amorphous In-Ga-Zn-O (In:Ga:Zn = 1:1:4), O atom (neighbours Ga at 1.86 Å (which has 4 O), Zn at 1.92 Å (4 O), In at 2.09 Å (6 O)), defect-free, quenched sample 5, 1 eV broadening, energy scale calibrated to ZnO's measured peak
functional: r2SCAN with a full core hole
remark: such values missed their lab check; a learned potential made the glass
O K-edge onset energy (σ = 0.25 Mb): 532.15 eV
centroid energy of the O K-edge absorption spectrum between 528 and 548 eV: 538.38 eV
O K-edge XAS peak position (1st of 2 peaks): 534.3 eV
position of the 2nd of 2 oxygen K-edge absorption peaks: 537.1 eV

Cu (Fm-3m, cubic), ordered alloy with Mo substituting for 1 of 16 Cu atoms, neutral Cu15Mo cell of symmetry Im-3m, in tension along [110], other stresses relaxed
functional: r2SCAN
remark: run without spin, though a magnetic state lies lower at the highest stress
ε_trans along [001] at ε_axial = +8.1%: -8.7 %
ε_trans along [001] at ε_axial = +8.8%: -9.6 %
ε_trans along [001] at ε_axial = +10%: -11.9 %

NMe3 adsorbed on bare monoclinic ZrO2(-111), coverage 0.75 per nm², intact
functional: ωB97M-V//r2SCAN+rVV10
Ead (negative values indicate attraction to the surface): -1.55 eV

calcium fluoride CaF2 (Fm-3m, cubic), La atom occupying a Ca lattice site complexed with the H interstitial (La_Ca–H_i), charge 0, C4v symmetry, atom: the defect's H, with 1 La, 8 F and 3 Ca as neighbours
functional: r2SCAN
on-site IFC along the stiffest principal axis (rest of the lattice fixed): 4.40 eV/Å²
on-site force constant along the intermediate principal axis (all other atoms fixed): 3.36 eV/Å²
minimum principal value of the onsite force-constant tensor Φii (all other atoms clamped): 3.30 eV/Å²
harmonic zero-point energy difference (H minus D): 53 meV

hafnium zirconium oxide HfZrO4 (Pc, monoclinic), N atom occupying an O lattice site complexed with a Ta atom occupying a Hf lattice site (NO–TaHf), polar orthorhombic phase, Hf and Zr in alternate (001) planes, charge -1, spin 1/2, on the O site with 2 Hf and 2 Zr at a mean 2.19 Å, about C1 symmetry, nucleus: Zr with 7 O at 2.04 to 2.25 Å, 3.46 Å from the atom with the most spin
functional: HSE06
remark: hardly checked against measurements for such a metal; the isotropic part lacks core polarization
⁹¹Zr anisotropic hyperfine coupling constant b (A∥ = a + 2b): 0.54 MHz

intermediate formed when TaH(CH3)3Cl undergoes gas-phase ligand exchange with BH3 to yield TaH2(CH3)3 and BH2Cl, singlet, with both the old and the new bonds
functional: PBE0-D3(BJ)//ωB97X-D3(BJ)
remark: not checked against measurements
ΔH_298 with respect to the isolated reactants: -99.5 kJ mol⁻¹

the reaction SiI3CH3* → CH3* + SiI3* on Si/Ti-terminated C54-TiSi2(131) (axes a < b < c)
functional: harmonic transition-state theory on rev-vdW-DF2
remark: this method missed its lab check on barriers; it probably has a faster way to split; only an estimate, as no saddle converged
log10 kb (s⁻¹ per site, unit coverages) at 300 °C: 7.1
log10 of the reaction probability per incident gas molecule at 300 °C: 0.0

bare Pt(111), O atom (bonded to 3 Pt of the surface) of the adsorbed product of the step OH* → O* + H* (earlier: OH is adsorbed alone), coverage 0.94 per nm²
functional: RPBE ΔSCF on r2SCAN+rVV10 geometries
remark: not checked against measurements; the program warned about the relaxation's electronic state; the product may have lower forms
shift in O 1s core ionisation energy (binding energy plus adsorbate-free surface work function) relative to oxygen attached to 2 H in H2O gas: -4.32 eV